Computed values

Calculations on P substituting for S (site 2 of 2) in CdHgS2 (space group Pna21) (1 in 16) with DFT-PBEsol yield a substitution energy of 1.84 eV. Calculations on Pb substituting for Sb in RbLi2SbBr6 (space group R-3) (1 in 4) with r2SCAN+rVV10 yield a substitution energy of 0.00 eV. With DFT-r2SCAN, we obtain for Ga substituting for Pt (next to 5 S and 1 Se) in Pt4S3Se3Te2 (space group P1) (1 in 8) (remark: doubtful: it includes the strain energy of another functional's geometry) a substitution energy of -0.53 eV. With DFT-PBEsol, we obtain for Nb_Ca in cubic monocalcium silicate perovskite (space group Pm-3m) (site fraction 1/8) a substitution energy of 7.99 eV. Calculations on Sn_Al (11-fold site) in δ-Al₃Ni₂ (space group P-3m1) (site fraction 1/18) with r2SCAN+SOC yield a substitution energy of 0.76 eV. With MACE-MPA-0 (machine-learned potential), we obtain for Mg substituting for Zn in Zr4ZnN3 (space group P63/mmc) (1 in 6) a substitution energy of 0.73 eV. Calculations on P_As (site 5 of 6) in Ga₂AlB₃As₆ (space group P1) (site fraction 1/24) with PET-OMAD-S (machine-learned potential) yield a substitution energy of -0.38 eV. Calculations on Se_P (site 1 of 3) in In₆N₂P₃As (space group P3m1) (site fraction 1/9) with DFT-PBEsol yield a substitution energy of -0.59 eV. Calculations on Ir substituting for Pd in kotulskite (PdTe) (space group P63/mmc) (1 in 16) with AM05 (remark: doubtful: it includes the strain energy of another functional's geometry) yield a substitution energy of 0.82 eV. With DFT-PBEsol, we obtain for Co_Pd in PtPdNi₆ (space group P4/mmm) (site fraction 1/4) a substitution energy of -0.03 eV. With DFT-r2SCAN, we obtain for P_As (5-fold site) in HfZrGe₂As₂ (space group P4mm) (site fraction 1/8) a substitution energy of -0.08 eV. Calculations on Ni substituting for Rh in RhIrAl4 (space group P4/mmm) (1 in 4) with MACE-MPA-0 (machine-learned potential) yield a substitution energy of 0.90 eV. Calculations on Ag substituting for Sn in Cu2ZnSnS4 (space group I-4) (1 in 4) with r2SCAN+D3(BJ)-ATM yield a substitution energy of 1.89 eV. With DFT-r2SCAN, we obtain for Pb substituting for Mg in hcp Mg (space group P63/mmc) (1 in 36) (remark: doubtful) a substitution energy of -0.30 eV. With DFT-PBEsol, we obtain for Cd_Mg (next to 4 In and 8 Mg) in Mg₆InAl (space group P4/mmm) (site fraction 1/24) a substitution energy of -0.03 eV. With DFT-PBEsol, we obtain for Cu_Pt (site 2 of 2) in orthorhombic Pt₃Si (site fraction 1/24) a substitution energy of 0.46 eV. With DFT-r2SCAN, we obtain for Sb_Sn (next to 3 S and 3 Se) in Sn₃PtS₄Se₄ (space group Pm) (site fraction 1/6) (remark: doubtful: it includes the strain energy of another functional's geometry) a substitution energy of 1.19 eV. Calculations on S_P (site 2 of 3) in In₇P₃As₃Sb (space group Imm2) (site fraction 1/6) with vdW-DF-C09 (remark: doubtful: it includes the strain energy of another functional's geometry) yield a substitution energy of -0.34 eV. With DFT-r2SCAN, we obtain for Mo_Fe in MnFe₃Si₄ (space group R3) (site fraction 1/12) (remark: doubtful) a substitution energy of 0.48 eV. Calculations on Nb_Mo (site 1 of 2) in WTiMo₂S₈ (space group P3m1) (site fraction 1/6) with DFT-r2SCAN (remark: doubtful: it includes the strain energy of another functional's geometry) yield a substitution energy of -0.66 eV. With HSE06+D3(BJ), we obtain for Te_I in aurous iodide (space group Cmme) (site fraction 1/16) (remark: doubtful: it includes the strain energy of another functional's geometry) a substitution energy of 1.33 eV. Calculations on Bi_Sb in Hf₄AlC₂Sb (space group P-6m2) (site fraction 1/4) with MACE-MPA-0 (machine-learned potential) yield a substitution energy of 0.64 eV. Calculations on Ta_Cu in ilmenite-type CuVO₃ (space group R-3) (site fraction 1/8) with DFT-PBEsol (remark: doubtful: the cell isn't fully relaxed) yield a substitution energy of -3.51 eV. With DFT-PBEsol, we obtain for Sc_Zr (site 4 of 4) in Zr₅Te₆ (space group P-3m1) (site fraction 1/15) a substitution energy of -0.58 eV. With DFT (LDA), we obtain for Ga_Zn in silver zinc iodide (space group Pmn2₁) (site fraction 1/4) (remark: doubtful: it includes the strain energy of another functional's geometry) a substitution energy of 1.09 eV. Calculations on Rh_Cu (site 2 of 2) in kesterite-type Cu₂ZnGeTe₄ (site fraction 1/8) with DFT-PBEsol (remark: doubtful) yield a substitution energy of 0.60 eV. Calculations on Hg_Cu in CuIn₃As₂Te₂ (space group P-4m2) (site fraction 1/4) with MS-B86bl (remark: doubtful: it includes the strain energy of another functional's geometry) yield a substitution energy of 0.13 eV. Calculations on Hf_Ta in TaNi₅ (space group Cmmm) (site fraction 1/6) with BEEF-vdW (remark: doubtful: it includes the strain energy of another functional's geometry) yield a substitution energy of -0.51 eV. Calculations on Pd_Ni in Ca₄NiO₆ (space group R-3c) (site fraction 1/4) with DFT-HSE06 (remark: doubtful: it includes the strain energy of another functional's geometry) yield a substitution energy of 0.95 eV. With DFT-HSE06, we obtain for P_O (site 1 of 3) in YIrO₅ (space group C2/c) (site fraction 1/20) (remark: doubtful: it includes the strain energy of another functional's geometry) a substitution energy of 1.15 eV. Calculations on Ba_La in La₃Se₄ (space group I-43d) (site fraction 1/12) with N12 yield a substitution energy of 0.14 eV. With MACE-MPA-0 (machine-learned potential), we obtain for Mg substituting for Zn in Sr2Ag3Zn (space group Fmmm) (1 in 6) a substitution energy of 0.32 eV.